r2SCAN+rVV10 run on OH-terminated amorphous SiO2 (4.1 OH nm⁻²), inhibitor layer of methanesulfonic acid (bound by MeSO3H + OH* → CH3SO3* + H2O), lateral cell area 1.45 nm², 0.7 molecules per square nanometre (remark: one patch of a glass that a learned potential made; the slab has a lower form) finished: highest occupied level of the slab (relative to vacuum) = -7.89 eV, lowest unoccupied level of the slab (relative to vacuum) = -1.53 eV
r2SCAN+rVV10 run on initially bare C-type (bixbyite) In2O3(111) after 2-for-1 substitution of F for O at 0.6 O sites per square nanometer, 1.78 nm² supercell finished: highest occupied level of the slab (relative to vacuum) = -6.63 eV, lowest unoccupied level of the slab (relative to vacuum) = -5.22 eV
HSE06//r2SCAN+rVV10 run on bare diamond(100), with symmetric dimers (2×1), 1.01 nm² supercell (remark: r2SCAN+rVV10's magnetism here may be an artefact) finished: highest occupied level of the slab (relative to vacuum) = -6.35 eV, lowest unoccupied level of the slab (relative to vacuum) = -3.80 eV
r2SCAN+rVV10 run on bare AlN(11-20), reaction InCH3(g) → InCH3* (adsorption of a growth species), cell area 1.07 nm² (remark: its k-points omit Γ, so the gap may be too wide) finished: highest occupied level of the slab (before adsorption, relative to vacuum) = -6.05 eV, lowest unoccupied level of the slab (before adsorption, relative to vacuum) = -2.03 eV, highest occupied level of the slab (with the molecule adsorbed, relative to vacuum) = -5.38 eV, lowest unoccupied level of the slab (with the molecule adsorbed, relative to vacuum) = -2.48 eV